Calculated properties

r2SCAN+rVV10 gives a-Ta$_{0.56}$Ti$_{0.37}$Sc$_{0.07}$O$_{x}$ (remark: a learned potential made the glass) a density of 6.252 g/cm^3, an elastic modulus of 95.9 GPa, an average number of nearest neighbors per cation of 5.59, a mean bond length ⟨d⟩ of 1.952 Å and a ΔE$_{form}$ of -3.16 eV atom⁻¹.
r2SCAN+rVV10 gives a-Hf$_{0.37}$La$_{0.31}$Al$_{0.25}$Ba$_{0.07}$O$_{x}$ (remark: a learned potential made the glass) a density of 6.768 g/cm^3, an elastic modulus of 103 GPa, an average number of nearest neighbors per cation of 6.10, a mean bond length ⟨d⟩ of 2.256 Å and a ΔE$_{form}$ of -3.60 eV atom⁻¹.
r2SCAN+rVV10 gives amorphous Ge53Ti22Nb6Te19 oxide (remark: a learned potential made the glass) a density of 4.222 g/cm^3, an elastic modulus of 55.6 GPa, an average number of nearest neighbors per cation of 4.41, a mean bond length ⟨d⟩ of 1.831 Å and a ΔE$_{form}$ of -2.01 eV atom⁻¹.
r2SCAN+rVV10 predicts that a-Si$_{0.53}$Ca$_{0.47}$O$_{x}$ (remark: a learned potential made the glass) has a density of 2.794 g/cm^3, an elastic modulus of 70.9 GPa, an average number of nearest neighbors per cation of 5.03, a mean bond length ⟨d⟩ of 2.064 Å and a ΔE$_{form}$ of -3.20 eV atom⁻¹.
r2SCAN+rVV10 gives amorphous hafnium zirconium oxynitride (Hf$_{0.91}$Zr$_{0.09}$O$_{1.106}$N$_{0.596}$) (remark: a learned potential made the glass) a density of 9.595 g/cm^3, an elastic modulus of 166 GPa, an average number of nearest neighbors per cation of 6.09, a mean bond length ⟨d⟩ of 2.132 Å and a ΔE$_{form}$ of -2.98 eV atom⁻¹.
r2SCAN+rVV10 gives a-Se$_{0.8}$Ge$_{0.13}$Sb$_{0.07}$ (remark: a learned potential made the glass) a density of 4.404 g/cm^3, an elastic modulus of 14.5 GPa, an average atomic coordination of 2.34, a mean bond length ⟨d⟩ of 2.421 Å and a ΔE$_{form}$ of -0.0729 eV atom⁻¹.
a learned potential predicts that a-Mg$_{0.5}$Si$_{0.5}$O$_{x}$ has a density of 2.623 g/cm^3, a number density (ρ$_{N}$) of 78.68 atoms/nm³ and a coordination number averaged over all cations of 4.386.
r2SCAN+rVV10 gives a-Te$_{0.65}$S$_{0.3}$Sb$_{0.05}$ (remark: a learned potential made the glass) a density of 5.032 g/cm^3, an elastic modulus of 17.9 GPa, an average atomic coordination of 2.29, a mean bond length ⟨d⟩ of 2.665 Å and a ΔE$_{form}$ of 0.0974 eV atom⁻¹.
r2SCAN+rVV10 predicts that a-Hf$_{0.59}$Si$_{0.15}$Al$_{0.13}$La$_{0.13}$O$_{x}$ (remark: a learned potential made the glass) has a density of 7.193 g/cm^3, an elastic modulus of 113 GPa, an average number of nearest neighbors per cation of 5.79, a mean bond length ⟨d⟩ of 2.091 Å and a ΔE$_{form}$ of -3.56 eV atom⁻¹.
r2SCAN+rVV10 predicts that amorphous aluminum lanthanum hafnium silicon oxynitride (Al$_{0.49}$La$_{0.29}$Hf$_{0.13}$Si$_{0.09}$O$_{1.447}$N$_{0.109}$) (remark: a learned potential made the glass) has a density of 5.125 g/cm^3, an elastic modulus of 105 GPa, an average number of nearest neighbors per cation of 5.33, a mean bond length ⟨d⟩ of 2.110 Å and a ΔE$_{form}$ of -3.29 eV atom⁻¹.
r2SCAN+rVV10 predicts that a-Zn$_{0.53}$In$_{0.27}$Si$_{0.2}$O$_{x}$ (remark: a learned potential made the glass) has a density of 5.283 g/cm^3, an elastic modulus of 87.6 GPa, an average number of nearest neighbors per cation of 4.51, a mean bond length ⟨d⟩ of 1.978 Å and a ΔE$_{form}$ of -1.97 eV atom⁻¹.
r2SCAN predicts that Co$_{0.83}$Zr$_{0.12}$Ni$_{0.05}$ amorphous alloy (remark: a learned potential made the glass) has a density of 8.533 g/cm^3, an average atomic coordination of 12.4, a mean bond length ⟨d⟩ of 2.588 Å and a ΔE$_{form}$ of 0.00504 eV atom⁻¹.